DFT results

crystal  space group  system  functional  remark  result  lab value
C2 Hf1 N3 Zr4  Cm  B_C center (next to 2 Hf and 4 Zr), 1 in 6  GGA-PBE  -  substitution energy E_sub 0.90 eV  -
(001)-oriented Fe1 Ga3 surface  P4_2/mnm  13.0 Å film  GGA-PBEsol  -  surface energy γ 1.94 J/m^2  -
Ge  -  -  GGA-PBEsol  -  K0 67 GPa  bulk modulus 75 GPa (diamond, single crystal, adiabatic)
FeTeS  Pmn21  -  r²SCAN  doubtful  electron effective mass m* 0.49 m₀  -
(110)-oriented Hf1 N2 Zr1 surface  P4/mmm  4.5 Å film  GGA-PBEsol  -  E_vac − EF 2.82 eV  -
(001)-oriented gamma-LiAlO2 surface  -  6.3 Å film  HSE06@PBE  -  CBM depth below vacuum 2.20 eV  -
Ga1 In3 Se4  -  isolated sheet  GGA-PBE  doubtful  valence band maximum below the vacuum level 5.96 eV  -
Al4 As3 Sb1  Pmm2  -  PBE+D3  -  electron effective mass m* 0.20 m₀  -
RuTe2  -  (010) film, about 13 Å thick, with S for the outermost Te  GGA-PBEsol  -  average nearest-neighbor distance 2.516 Å; vertical height h between the lowest and highest atoms 10.52 Å; nearest-neighbour separation between a substitutional atom and the host film 2.357 Å  -
Sr2CuO2Br2  I4/mmm  S substituting for Br, 1 in 10  PBE+D3(BJ)  -  average DOS within approximately ±0.4 eV of the Fermi level 0.177 states/eV per atom  -
(001)-oriented tetragonal PbWO4 surface  -  9.0 Å film  rev-vdW-DF2  -  CBM depth below vacuum 4.17 eV  -
As3 Ga4 In2 N3  Cm  -  r²SCAN  -  average DOS within approximately ±0.4 eV of the Fermi level 0.052 states/eV per atom  -
Hf2 O14 Sn1 Ti1 Y4  C2/m  -  LDA  -  harmonic mean of the directional hole effective masses 1.075 m₀  -
Cd1 Pb1 S1 Se1  R3m  -  GGA-PBEsol  -  theoretical band-gap energy 0.57 eV  -
1T-SnSe2  -  isolated sheet, 5 layers  HSE06@PBE  -  CBM depth below vacuum 5.14 eV  SnSe2 (P-3m1): electron affinity 5.18 eV (n-type)
(0001)-oriented 4H hexagonal Ag surface  -  16.4 Å film  SCC-DFTB (tight binding)  -  surface energy γ 1.07 J/m^2  Ag (Fm-3m): mean surface energy 1.14 J/m² (crystal-vapor)
Pt2Pd2Se4Te3S  -  sheet  PBE0@PBE  doubtful  CBM depth below vacuum 3.40 eV  -
(11-20)-oriented S1 Ti1 surface  P-6m2  9.7 Å film  PET-OMat-S (machine-learned potential)  -  surface energy γ 1.43 J/m^2  -
(110)-oriented rocksalt ScN surface  -  7.9 Å film  GGA-PBEsol  -  theoretical band-gap energy 0.00 eV  bulk ScN (Fm-3m): band gap 0.9 eV
Ge2 Si2 Ta1 W1  Amm2  -  GGA-PBEsol  -  unit cell dimension a 4.647 Å; b-axis lattice constant 4.649 Å; c-axis length 8.143 Å  -
B1 N3 Zn3  P4/mmm  neutral V_N center (6-fold site), 28-atom cell, from the pure elements  GGA-PBE  -  formation energy E_f 1.18 eV  -
Sb2SSeTe  R3m  sheet, 1 layer  HSE06@PBE  doubtful  valence band maximum below the vacuum level 5.97 eV  -
(010)-oriented orthorhombic Cu2GeSe3 surface  -  5.9 Å film  GGA-PBEsol  -  average DOS within approximately ±0.2 eV of the Fermi level 0.258 states/eV per atom  -
(11-20)-oriented Pb1 S1 Sn1 Te1 surface  R3m  6.6 Å film  GGA-PBE  -  surface energy γ 0.33 J/m^2  -
As1 P1 S6 V2  Cm  isolated sheet, 1 layer  PBE+D3(BJ)  doubtful  E_vac − EF 4.93 eV  -
Bi2 Se1 Te1  P3m1  W_Bi center (site 1 of 6), 5.56% W  LDA  -  theoretical HOMO-LUMO energy gap ΔEHL 0.000 eV  -
sinoite (Si2N2O)  -  (010) facet, 5.5 Å film  GGA-PBE  -  surface energy γ 1.99 J/m^2  -
(010)-oriented Al2 Ga1 N3 surface  Imm2  18.7 Å film  PBE+D3(BJ)  -  surface energy γ 2.71 J/m^2  -
NiSi  Pmmn  Zn substituting for Ni, under +0.75% of biaxial strain in the (001) plane, 25% Zn  r²SCAN  -  average DOS within approximately ±0.4 eV of the Fermi level 0.351 states/eV per atom  -
HfO2  P42/nmc  (100) surface, 14.2 Å film  GGA-PBE  -  valence band maximum below the vacuum level 5.64 eV  -
(111)-oriented vacancy-ordered double perovskite Rb2WCl6 surface  Fm-3m  11.4 Å film  GGA-PBE  -  E_vac − EF 3.74 eV  -
(001)-oriented theta-Al2O3 surface  -  22.0 Å film  PW91  -  CBM depth below vacuum 3.80 eV  Al2O3 (amorphous): electron affinity 3 eV